DFT results

[DFT-r2SCAN] Ni₂AuIn [Fm-3m], 197Au Mössbauer effect: quadrupole splitting ΔE_Q of Au = 0.00 mm/s